{"formula": "gaseous nBuOH", "case": "name: 1-butanol", "xc": "r2SCAN-D4//ωB97X-D3(BJ)", "remark": "not checked against measurements", "ionization energy (adiabatic, cation rearranged) [eV]": 9.17}
{"formula": "surface V_Ca on CaSi(001) (CrB prototype, Ca/Si termination)", "case": "unreconstructed", "xc": "r²SCAN", "remark": "not checked against measurements; its lowest form is Si vacancy plus Si on Ca's site; a lower path may exist; this ideal face wouldn't be stable in equilibrium; uses lower magnetic states in which it wasn't relaxed", "Vineyard pre-exponential factor of the jump rate across [100] [THz]": 1.7, "ν_imag at the saddle point (magnitude), across [100] [THz]": 1.7}
{"formula": "diamond cubic Si", "sg": "Fd-3m", "case": "C on Si's site next to interstitial N, in its lowest form at each charge", "xc": "HSE06", "E(0/+) - E_VBM [eV]": 0.42, "shift per unit pressure of the (+1/0) defect level measured from the valence band edge, ET − EV [meV/GPa]": -13, "d(EC − ET)/dp, +1/0 level [meV/GPa]": -5}
{"formula": "CH3C(CH2)O* on N/Ti-terminated TiN(100)", "xc": "rev-vdW-DF2", "net Bader charge of the adsorbate [e]": -0.65, "work function shift on adsorption at 1 adsorbate per 1.07 nm² [eV]": 0.20, "highest harmonic wavenumber of the adsorbate [cm-1]": 3139}
{"formula": "the first transition state in the aqueous cleavage of the Sn-O bond of Sn(OH)2F-OSn(OH)3 (a cluster model of SnO2) by HF with H3O⁺", "case": "3 further explicit waters, etchant at 1 mol/L, its parts already together, a path on which the metal first binds the new group; at this point: Sn-F forms and 2 H transfers", "xc": "B3LYP-D4/C-PCM", "remark": "the vibrations don't confirm a saddle", "Sn–O distance to the leaving group [angstrom]": 2.143, "Sn···F distance for the bond being formed [angstrom]": 3.307, "attack angle relative to the bond to the leaving group [deg]": 90}
{"formula": "loss of one H atom from adsorbed AlH(CH3)I to the surface, forming Al(CH3)I* and H*, on Al-terminated Al3Ta(110)", "xc": "r2SCAN+rVV10//rev-vdW-DF2", "remark": "this method puts whole depositions too far uphill", "ΔE_rxn (species adsorbed separately) [eV]": 0.69}
{"formula": "trifluoroacetylacetone (enol) adsorbed on hydroxylated monoclinic HfO2(-111), with 2.3 terminal OH and 2.3 bridging OH per nm²", "case": "coverage 0.76 per nm², reacted: split into C5H4O2F3 (on Hf) and H (on O), 1 O-H bond opened", "xc": "ωB97M-V//r2SCAN+rVV10", "remark": "not checked against measurements; other products may be lower", "E_ads for reactive adsorption from the gas phase (negative if exothermic) [eV]": -2.23}
{"formula": "ZnInGaO4", "sg": "R3m", "case": "Y on In's site, ordered model, neutral, averaged over directions", "xc": "PBEsol (partly with r2SCAN force constants) + T-matrix and Boltzmann transport", "remark": "the same calculation in r2SCAN missed its lab check; the real, disordered material conducts heat much less well", "κL at 300 K with 1 × 10¹⁷ defects/cm³ [W/(m·K)]": 23.2, "lattice thermal conductivity at 300 K for a defect concentration of 1 × 10¹⁸ cm⁻³ [W/(m·K)]": 23.2, "phononic thermal conductivity at 300 K with 1 × 10¹⁹ defects per cubic centimetre [W/(m·K)]": 23.2, "κL at 300 K with 1 × 10²⁰ defects/cm³ [W/(m·K)]": 22.6, "lattice thermal conductivity at 300 K for a defect concentration of 1 × 10²¹ cm⁻³ [W/(m·K)]": 19.3}
{"formula": "gas-phase reaction Hf(N(CH3)2)3Cp + SiH3NHSiH3 → Hf(N(SiH3)2)(N(CH3)2)2Cp + HN(CH3)2", "case": "second reactant: a molecular model of an imide bridge; surface modeled: silicon nitride", "xc": "ωB97X-D3(BJ)", "length of the reacting Hf–N bond in the first reactant [angstrom]": 2.05, "first-reactant Mayer bond order for the Hf–N bond that undergoes reaction": 1.04, "Hirshfeld charge q_Hf in reactant 1 [e]": 0.63, "reacting H-N bond distance in reactant 2 [angstrom]": 1.01, "MBO(H–N) for the reacting bond in the second reactant": 0.91}
{"formula": "amorphous HfO2 film on amorphous InGaZnO4", "case": "Zn atom (bonded to 4 O at 1.93 to 2.16 Å; 2.2 Å from the defect's centre; 6.8 Å into the amorphous InGaZnO4 from the interface) at an O vacancy (charge 0; 6.5 Å into the amorphous InGaZnO4 from the interface) in a stack", "xc": "PBEsol ΔSCF on HSE06 geometries", "remark": "atoms' shifts narrowly missed their lab check; one small model of the interface", "Zn 2p BE shift vs. the same atom without the defect [eV]": 0.40, "initial-state term of ΔEB(Zn 2p) relative to the same atom in the defect-free model [eV]": 0.78, "final-state contribution to the Zn 2p core-level shift relative to the same atom without the defect [eV]": -0.38}
{"formula": "the gas-phase reaction H2O + cyclo[OSiH2OSiH2OSiH2] → HOSiH2OSiH2OSiH2OH", "case": "second reactant: a molecular model of a siloxane ring of three Si; surface modeled: silica", "xc": "transition-state theory with Eckart tunneling on CCSD(T)//ωB97X-D3(BJ)", "remark": "not checked against measurements", "base-10 logarithm of the limiting high-pressure rate constant k∞ in cm³ molecule⁻¹ s⁻¹ at 100 °C": -28.9, "base-10 logarithm of the limiting high-pressure rate constant k∞ in cm³ molecule⁻¹ s⁻¹ at 200 °C": -25.5, "base-10 logarithm of the limiting high-pressure rate constant k∞ in cm³ molecule⁻¹ s⁻¹ at 300 °C": -23.2, "base-10 logarithm of the limiting high-pressure rate constant k∞ in cm³ molecule⁻¹ s⁻¹ at 400 °C": -21.6}
{"formula": "Ir(111) with one fcc-bound O atom per four top-layer Ir atoms (2×2 periodicity)", "case": "B atom (bonded to O and 3 Ir of the surface) of reacted BH3 (split into B (on Ir and O), 2 × H (on Ir) and OH (with O from the slab, with no bond to the surface)), adsorption density 0.98 nm⁻²", "xc": "r2SCAN on r2SCAN+rVV10 geometries", "remark": "other products may be lower", "Bader atomic charge q(B) in the electronic ground state [e]": 1.23, "Bader charge of B with the core hole (hole charge included) [e]": 0.42, "increase in the adsorbate's Bader electron population with the core hole (an overestimate of the charge transfer)": 1.81}
{"formula": "a-SiO2 with an OH site density of 4.1 sites/nm²", "case": "reaction Ru(tmm)(CO)3 → Ru(tmm)(CO)2* + CO (Ru(tmm)(CO)3 = tricarbonyl(trimethylenemethane)ruthenium) at a full inhibitor layer of butanoic acid (bound by nPrCOOH + OH* → C4H7O2* + H2O; 3.4 per nm²), 1.45 nm² periodic slab, gas held at 10 Pa", "xc": "transition-state theory on optB88-vdW//r2SCAN+rVV10", "remark": "not checked against measurements; an unconfirmed saddle; one patch of a glass that a learned potential made; the slab has a lower form; with estimated vibrations", "kB T² d ln k/dT for the reaction from the adsorbed state at 250 °C [eV]": 1.88, "log10 of the rate constant from the adsorbed state in s⁻¹ at 250 °C": -6.2, "log10 kr (reverse reaction, kr in s⁻¹) at 250 °C": 11.5, "base-10 logarithm of the reactive sticking coefficient, 250 °C": -16.1}
{"formula": "gas-phase dissociative ionization e⁻ + TMCTS → C4H15O4Si4⁺ (SMILES C[Si]1O[SiH](C)O[SiH](C)O[SiH](C)O1) + H + 2 e⁻", "case": "parent molecule: 2,4,6,8-tetramethylcyclotetrasiloxane", "xc": "PBE0-D3(BJ)//ωB97X-D3(BJ)", "remark": "not checked against measurements", "reaction threshold energy from thermochemistry at 0 K [eV]": 9.65}
{"formula": "amorphous InGaZnO_x (In/Ga/Zn molar ratio 4/1/1)", "case": "O atom (bonded to 3 In and 1 Zn; 2.89 Å from the defect) at an O vacancy (charge 0; the missing O was bonded to 4 In; nearest metals In at 1.6 Å, In at 2.0 Å, In at 2.2 Å, In at 2.6 Å and Ga at 3.7 Å)", "xc": "r²SCAN", "remark": "such values missed their lab check; a learned potential made the glass; it may ionize in a larger cell", "¹⁷O quadrupole coupling C_Q (eQV_zz/h) [MHz]": 1.39, "quadrupolar asymmetry parameter ηQ": 0.81}
{"formula": "the reaction Mo(CH2CHCH2)4(g) + 2 CH3OH(g) → Mo(s) + 4 CH3CHCH2(g) + 2 HCHO(g)", "xc": "RPBE//rev-vdW-DF2", "remark": "this method missed its lab check, putting depositions too far uphill", "ΔE_elec of reaction [eV]": -1.20, "Gibbs reaction energy at 200 °C, all gases at 1 bar each [eV]": -4.37, "Gibbs reaction energy at 300 °C, all gases at 1 bar each [eV]": -4.97, "Gibbs reaction energy at 400 °C, all gases at 1 bar each [eV]": -5.55}
{"formula": "dissociation of adsorbed CH2OH into adsorbed CHOH and H on the Si/Ti-terminated Ti5Si3(0001) surface", "xc": "optB88-vdW//rev-vdW-DF2", "remark": "the same calculation in rev-vdW-DF2 missed its lab check; the program warned about an electronic state; the barrier may be too low, as DFT didn't follow the whole path", "activation energy from the adsorbed reactant [eV]": 1.03}
{"formula": "perovskite SrTiO3 with 1 Sr replaced by Mg in a supercell of 4 formula units", "case": "stress-free, space group Pm, pseudocubic axes a ≤ b ≤ c, single domain at 0 K and fixed strain", "xc": "PBEsol", "remark": "the same calculation in r2SCAN+rVV10 missed its lab check; the cell is polar, so this may be a frozen ferroelectric's response; omits the quantum motion that keeps real SrTiO3 non-polar", "lowest principal static k-value": 24.1, "middle eigenvalue of the static dielectric tensor": 63.9, "static dielectric constant κ along the highest-permittivity principal axis": 112}
{"formula": "polar orthorhombic (Pca21) HfO2 with La on 12.5% of the cation sites and F on 6.25% of the anion sites", "case": "stress-free, one quasi-random Hf28La4O60F4 cell, uniform polarization reversal with oxygen crossing the cation planes, through Pbcm", "xc": "r2SCAN+rVV10", "remark": "not checked against measurements", "ΔEsw (switching barrier) [meV per formula unit]": 149.2, "energy difference between the reversed and initial states at fixed dopant positions [meV per formula unit]": 21.1, "spontaneous polarization Ps (half the switched charge along c) [μC/cm2]": 65.3}
{"formula": "wurtzite Ga0.75Sc0.25N with O on 6.25% of the anion sites and compensating vacancies on 2.08% of the cation sites", "case": "stress-free, one quasi-random Ga35Sc12N45O3 cell", "xc": "r²SCAN", "remark": "not checked against measurements", "lattice constant a [angstrom]": 3.274, "c-axis lattice constant [angstrom]": 5.205}
{"formula": "a-TiO2 with an OH site density of 4.1 sites/nm²", "case": "reaction O-H* + MoO2(acac)2 → O-MoO2(acac)* + Hacac (MoO2(acac)2 = bis(acetylacetonato)dioxomolybdenum), 1.46 nm² periodic slab, gas held at 10 Pa", "xc": "transition-state theory on r2SCAN+rVV10", "remark": "this method missed its lab check on sticking probabilities; a lower path may exist; a lower, reacted state exists; one patch of a glass that a learned potential made; the saddle may be that of another motion; with estimated vibrations", "kB T² d ln k/dT for the reaction from the adsorbed state at 250 °C [eV]": 0.88, "base-10 logarithm of the Arrhenius A factor for reaction from the adsorbed precursor state in s⁻¹ at 250 °C": 12.9, "log10 of the rate constant from the adsorbed state in s⁻¹ at 250 °C": 4.5, "log10 kr (reverse reaction, kr in s⁻¹) at 250 °C": 5.5, "base-10 logarithm of the reactive sticking coefficient, 250 °C": -0.2}
{"formula": "amorphous InGaZnO_x (In/Ga/Zn molar ratio 1/1/2)", "case": "Zn atom (bonded to 4 O; 3.63 Å from the defect) at an O vacancy holding one H (charge +1; as H on metal; the missing O was bonded to 1 In, 1 Ga and 2 Zn; nearest metals Zn at 1.9 Å, Ga at 1.9 Å, In at 2.2 Å, Zn at 2.4 Å and In at 3.4 Å)", "xc": "LAK on r2SCAN geometries", "remark": "such values missed their lab check; a learned potential made the glass", "C_Q(⁶⁷Zn) [MHz]": 15.7}
{"formula": "a vacancy of Mo in free-standing monolayer 2H-MoTe2", "xc": "HSE06", "remark": "the spin is unsure; such sites, shapes and spins missed their lab check", "total magnetic moment (spin only) in charge state +1 [μB]": 3}
{"formula": "gaseous Mo(O)HCl", "case": "name: chlorohydridooxomolybdenum", "xc": "ωB97X-D3(BJ)", "harmonic wavenumber of normal mode 1 of 6 in order of increasing frequency [cm-1]": 172, "harmonic wavenumber of normal mode 2 of 6 in order of increasing frequency [cm-1]": 210, "harmonic wavenumber of normal mode 3 of 6 in order of increasing frequency [cm-1]": 406, "harmonic wavenumber of normal mode 4 of 6 in order of increasing frequency [cm-1]": 644, "harmonic wavenumber of normal mode 5 of 6 in order of increasing frequency [cm-1]": 1107, "harmonic wavenumber of normal mode 6 of 6 in order of increasing frequency [cm-1]": 1896}